Within DFT (PBEsol), an α-In2Se3-type monolayer of AlGaSSe2 with Se-Al-S-Ga-Se stacking from the bottom (AbBaC polar variant clamped to the reference lattice, the reference being the polar form with tetrahedral metal at the bottom) (remark: not checked against measurements) is found to have an energy relative to the polar phase of 3.70 meV per 5-atom cell.

Within HSE06 hybrid DFT, a technetium dopant on a zinc site in ZnO (charge +3, spin 1, about C3v symmetry, nucleus: O with 1 Tc at 1.83 Å and 3 Zn at 2.13 to 2.24 Å, 1.83 Å from the atom with the most spin, mean of 3 alike) is found to have a ¹⁷O A-tensor eigenvalue of smallest magnitude of 3.99 MHz, a principal component of A(¹⁷O) with the second-largest magnitude of 7.61 MHz, a ¹⁷O A-tensor eigenvalue of largest magnitude of -20.7 MHz and an A_iso^core(¹⁷O) of 4.55 MHz.

Within PBEsol + dilute-defect thermodynamics, an added Si atom in PdSi (palladium monosilicide) (Pnma) (Pd-site kick-out, with the displaced Pd kept in the cell) (remark: not checked against measurements) is found to have an effective defect formation energy in the stoichiometric compound at low temperature of 2.70 eV.

An O atom (of a hydroxyl; neighbours Ga at 1.89 Å (which has 4 O), Ga at 1.99 Å (5 O); H at 0.980 Å; 0.98 Å from the defect) at interstitial H (charge -1; as a hydroxyl; nearest metals Ga at 2.4 Å, Ga at 2.4 Å, In at 2.8 Å, Ga at 2.9 Å and Ga at 3.0 Å) in amorphous In-Ga-Zn oxide (In:Ga:Zn = 1:2:1) was studied in r2SCAN meta-GGA (remark: not checked against measurements; a learned potential made the glass; it may ionize in a larger cell; metals trap two of the electrons, and in HSE06 such forms are almost never as stable as charge +1; includes a lasting rearrangement of the glass; without the cell's charged background, about 0.2 eV higher per unit of positive charge; with the core hole its sign may differ), where its initial-state O 1s core-level shift (CLS) from the mean O binding energy in the defect-free film equals 1.32 eV and its initial-state oxygen 1s core-electron binding energy minus that of the same atom without the defect equals 1.39 eV.

Within HSE06+D3(BJ), interstitial H near the interface of amorphous Al2O3 on SnO(001) (4.9 Å into the amorphous Al2O3 from interface 2, bonded to 1 O at charge +1, bonded to 2 Al at charge -1) (remark: one site in one model; one charge is only metastable; its depth differs with its charge; this method missed its lab check) is found to have a (0/-1) charge transition level above the a-Al2O3 VBM of 2.32 eV and a trap level (0/-1) below EC of a-Al2O3 of 3.11 eV.

Within r2SCAN on r2SCAN+rVV10 geometries, one triplet O2 molecule in amorphous-phase As2Se3 (remark: not checked against measurements; a learned potential made the glass; the search can miss sites where the gas takes an electron or reacts; in some cells a lower path may be missing, or the top is approximate, as no saddle converged, or what the saddle joins is unconfirmed, or the barrier is only a lower bound for its path, or one of the path's saddles is unconfirmed, so the barrier may be too low) is found to have a median Ea for permeation (highest transition state on the easiest route through the glass vs. the free gas, n = 5 cells) of 0.92 eV and a median diffusion barrier over 5 cells (highest point on the lowest-barrier path through the glass, relative to the lowest-energy site) of 0.87 eV.

rocksalt-structured GaN with 8.33% of its cation sites taken by Be and 8.33% by Sn (relaxed lattice parameters and positions (zero stress), one Ga40Be4Sn4N48 SQS, no configurational averaging) was studied in r2SCAN meta-GGA (remark: the same calculation in r2SCAN+rVV10 missed its lab check), where its energy referenced to the wurtzite polymorph equals 848.7 meV per formula unit.

Within HISS, a-In-Sc-O (In:Sc = 5:1) containing an H_i defect (mean of the values at the individual sites) (remark: a learned potential made the glass; not checked against measurements) is found to have a charge transition level ε(+1/-1) below the CBM with the -1 state restricted to the hydride of -0.68 eV.